DFT results

## one N atom replacing one O atom in amorphous In-Ga-Zn oxide (In:Ga:Zn atomic ratio 1:2:1), at an O site originally bonded to Ga at 1.84 Å, Zn at 1.92 Å, In at 2.10 Å
HSE06 (relaxed in HSE06) results
remark: a learned potential made the glass; not checked against measurements, and a related check on crystals missed; one site in one model
donor level (+/0) below Ec: 1.65 eV
donor level (+/0) above Ev: 1.19 eV

## one N atom replacing one O atom in amorphous In-Ga-Zn oxide (In:Ga:Zn atomic ratio 3:2:1), at an O site originally bonded to Ga at 1.85 Å, Ga at 1.97 Å, In at 2.25 Å, In at 2.63 Å
HISS results
remark: a learned potential made the glass; not checked against measurements, and a related check on crystals missed; a single hole may be bound too weakly; one site in one model
donor level (+/0) below Ec: 1.84 eV
donor level (+/0) above Ev: 1.59 eV

## interstitial O in non-crystalline Ga-Zn oxide of metal ratio Ga:Zn = 1:5, at a site where it rests at charge 0 as a peroxide ion, with O bonded to Zn at 1.93 Å, Zn at 2.08 Å, and O bonded to Zn at 1.94 Å, Zn at 1.98 Å
HSE06 results
remark: a learned potential made the glass; not checked against measurements, and a related check on crystals missed; the RPA puts such levels lower in energy; one site in one model; includes a lasting rearrangement of the glass
transition level (0/2−) below Ec: 1.19 eV

## freestanding monolayer h-BN with Ta substituted at the B site
HSE06 results
remark: the conduction band edge is a weakly bound state; such values missed their lab check
double donor level (2+/+) below Ec: 7.02 eV
donor level (+/0) below Ec: 3.27 eV
acceptor level (0/−) below Ec: 0.59 eV

## F_O defect in a-In-Ga-O (In/Ga = 1/2), at an O site originally bonded to Ga at 1.87 Å, Ga at 1.88 Å, Ga at 2.04 Å
r2SCAN results
remark: a learned potential made the glass; not checked against measurements; one site in one model
transition level (+/−) below Ec: -0.86 eV

## interstitial molecular O2 in amorphous In-Ga-Zn-O with In:Ga:Zn of 5:1:3, at a site beside a void where it rests at charge 0 as a triplet O2 molecule, with O bonded to Zn at 2.47 Å, In at 2.64 Å, and O bonded to Zn at 2.40 Å
HSE06 (relaxed in HSE06) results
remark: a learned potential made the glass; not checked against measurements, and a related check on crystals missed; one site in one model
transition level (0/2−) below Ec: 0.71 eV

## interstitial O in amorphous InGaZnO4 of low density (5.53 g/cm³), at a site where it rests at charge 0 as a peroxide ion, with O bonded to In at 2.29 Å, In at 2.29 Å, and O bonded to In at 2.12 Å, In at 2.22 Å, In at 2.31 Å
HSE06 (relaxed in HSE06) results
remark: a learned potential made the glass; not checked against measurements, and a related check on crystals missed; the RPA puts such levels lower in energy; one site in one model
transition level (0/2−) below Ec: 1.24 eV

## amorphous In-Zn-O (In:Zn = 1:1) containing one interstitial O2 molecule, at a site beside a void where it rests at charge 0 as a triplet O2 molecule, with O bonded to no metal, and O bonded to no metal
r2SCAN results
remark: a learned potential made the glass; not checked against measurements, and a related check on crystals missed; one site in one model
acceptor level (0/−) below Ec: 1.73 eV

## V_O in a-In-Ga-Zn-O (In:Ga:Zn = 4:2:3), mean over sites
HISS results
remark: a learned potential made the glass; not checked against measurements; leaves out sites that trap nothing, so probably too deep for the whole film; some of its traps are shallow in r2SCAN, and may ionise in a larger cell
transition level (2+/0) below Ec: 0.08 eV
thermodynamic transition level ε(+2/0) measured downwards from the CBM, after any downhill hop in each charge state: -0.10 eV
trap depth of ε(+2/0) below the CBM, no hop between the two charge states: 0.35 eV

## N on O's site in amorphous In-Ga-Zn oxide (In:Ga:Zn = 2:1:2), at an O site originally bonded to Zn at 1.88 Å, Ga at 2.07 Å, In at 2.16 Å, In at 2.34 Å
HSE06 results
remark: a learned potential made the glass; not checked against measurements, and a related check on crystals missed; a single hole may be bound too weakly; one site in one model
donor level (+/0) below Ec: 0.63 eV
acceptor level (0/−) below Ec: 0.79 eV
donor level (+/0) above Ev: 1.62 eV
acceptor level (0/−) above Ev: 1.47 eV

## H interstitial in 2:3:1 (In:Ga:Zn) amorphous In-Ga-Zn oxide, mean over samples
HSE06 results
remark: a learned potential made the glass; not checked against measurements; the RPA puts such levels lower in energy; some of its traps are shallow in r2SCAN, and may ionise in a larger cell
EC − ε(+1/-1) with each charge state at its lowest-energy site: -0.54 eV

## interstitial molecular O2 in amorphous In-Ga-Zn-O with In:Ga:Zn of 1:3:2, at a site beside a void where it rests at charge 0 as a triplet O2 molecule, with O bonded to no metal, and O bonded to no metal
HSE06 results
remark: a learned potential made the glass; not checked against measurements, and a related check on crystals missed; one site in one model
transition level (0/2−) below Ec: 0.73 eV
acceptor level (0/−) below Ec: 0.72 eV
double acceptor level (−/2−) below Ec: 0.73 eV